Computed values

[DFT (PBEsol)] SrLa4NiS4 in Cmcm, (010) surface, spin polarisation off: specific surface energy = 0.43 J/m^2
[DFT (PBEsol)] Sr4PtO6 in R-3c: E_form = -2.35 eV atom⁻¹
[hybrid DFT (HSE06)] Sr2Ca4Bi2MgSiO6 in Cmcm: theoretical min. direct gap = 1.75 eV
[HSE06+D3] Bi2Si3S9 in P63/m: theoretical bandgap = 2.77 eV
[DFT (r2SCAN)] KIrSeS in P-3m1, (01-14) surface: specific surface energy = 0.60 J/m^2
[r²SCAN+rVV10] La3MnGaSe7 in P63: density = 5.92 g/cm^3, signed distance to the hull of all other phases (positive above) = -32 meV per atom, atomisation energy per atom = 4.98 eV atom⁻¹
[r²SCANh] NaCa7W8O31F in P1: volume per atom = 12.9 Å^3/atom
[r²SCAN+D4] Sc6TaTe7I7 in R32: energy barrier for interlayer sliding = 0.12 meV/Å^2, sliding energy barrier (higher value if there are two interlayer gaps) = 0.35 meV/Å^2
[DFT (r2SCAN)] Mg4HfSn4GeF30 in P1: bulk modulus K = 24 GPa
[r²SCAN+rVV10] RbAgZrTeSe2 in Cmcm, (131) surface: specific surface energy = 0.43 J/m^2
[r²SCAN+rVV10] Ta3AsSe in I4mm: E_form = -0.53 eV atom⁻¹
[DFT (r2SCAN)] Fe2Ir3 in R-3m, (0001) surface: specific surface energy = 1.79 J/m^2